Computed values

Formula	Space group	Functional	Calculated minimum direct energy gap [eV]
Cs2(N3)Cl	P4/mmm	hybrid DFT (HSE06)	5.16